Calculated properties

Within r2SCAN, Ag4ScSn3Te8 in R-3m is found to have a net magnetic moment of 0.00 μB/atom. SrBiTiO3F3 in Pc was studied in r2SCAN+rVV10, where its net magnetic moment equals 0.00 μB/atom. Within r2SCAN, ordered Ta7Te3.5Se9.5 in P1 is found to have a net magnetic moment of 0.00 μB/atom. Sr20Ag33 intermetallic in Cm was studied in r2SCAN+rVV10, where its net magnetic moment equals 0.00 μB/atom. Within r2SCAN, TiNbO4 in P21 is found to have a net magnetic moment of 0.17 μB/atom. yttrium zirconium iron boride (YZrFe6B4) in Pmmm was studied in r2SCAN, where its net magnetic moment equals 0.77 μB/atom. Within r2SCAN, Fe5Pt4 intermetallic in I4/mmm is found to have a net magnetic moment of 1.88 μB/atom. Hf2ZrCN2 in Immm was studied in r2SCAN, where its net magnetic moment equals 0.00 μB/atom. Within HSEsol, Cs15NaPd8I16Cl32 in C2 is found to have a net magnetic moment of 0.00 μB/atom. Within r2SCAN+rVV10, ordered Sn0.125Ge0.5Si0.375 in I-42m is found to have a net magnetic moment of 0.00 μB/atom. bismuth indium fluoride (BiInF6) in R-3 was studied in HSE06+D3, where its net magnetic moment equals 0.00 μB/atom. Ti9O2N8 in R-3m was studied in PBEsol, where its net magnetic moment equals 0.00 μB/atom. V4Mo3Tc intermetallic in R-3m was studied in r2SCAN, where its net magnetic moment equals 0.00 μB/atom. Within r2SCAN, Hf3TiN4 in R-3m is found to have a net magnetic moment of 0.00 μB/atom. Within r2SCAN, MnCu7 in Fm-3m is found to have a net magnetic moment of 0.00 μB/atom. Within r2SCAN, nickel iridium selenide (Ni3IrSe8) in R-3 is found to have a net magnetic moment of 0.00 μB/atom.